Compound; Space group; System; lab value; Functional; Result
TaRuIrCo; Pmmm; -; -; PBEsol; "electronic density of states near the Fermi level (within about 0.2 eV) 0.877 states/eV per atom; ⟨vF⟩ 3.849 10⁵ m/s"
InBN2; R3m; -; -; HSE06@PBE; computed minimum vertical band gap 1.910 eV
TaMoSe2Te2; P-6m2; +2.4% strain applied along the [1-100] axis; -; optB88-vdW; "electronic density of states near the Fermi level (within about 0.2 eV) 0.587 states/eV per atom; E_strain 5.137 meV atom⁻¹; σ (uniaxial, tension positive) 2.709 GPa"
titania (TiO2); P42/nmc; in the HfO2 lattice; unstrained TiO2 (anatase, I41/amd): electron mass 1 m_e (approximate); PBE; me* 0.71 m_e
thallium bismuth disulfide (TlBiS2); R-3m; -; band gap 0.4 eV; GW (G₀W₀@PBEsol); computed minimum vertical band gap 0.820 eV
NiCo2Ge; Fm-3m; -; -; MACE-MPA-0 (machine-learned potential); formation energy from the elements -0.09 eV/atom
InGaN2; Pmn21; +2% biaxial strain in the (001) plane; -; PBE; "E_strain 9.744 meV atom⁻¹; avg. in-plane stress (+ = tension) 5.626 GPa"
AuLi5Cl6; R3; +1.2% strain applied along the [0001] axis; -; PBE; me* 0.60 m_e
Hg4STe3; P-4m2; -; -; Stillinger-Weber (force field); bulk elastic modulus 47 GPa
Ba2OsAlS6; Fm-3m; -; -; PBEsol; "νH 0.318; vL (polycrystal) 4.909 km s⁻¹; transverse elastic wave velocity in the polycrystal 2.537 km s⁻¹; Debye characteristic temperature from elastic data 306.9 K"
wurtzite gallium(III) phosphide; P63mc; -; GaP (F-43m): shear modulus 56.5 GPa, Young's modulus 139 GPa (polycrystal, 298 K); PBE; "Voigt–Reuss–Hill shear modulus 50.11 GPa; Hill-averaged Young's modulus 123.4 GPa; C11 149.6 GPa; C12 46.82 GPa; C13 30.51 GPa"
WMo2N3; P-6m2; -; -; PET-OMat-S (machine-learned potential); formation energy from the elements -0.42 eV/atom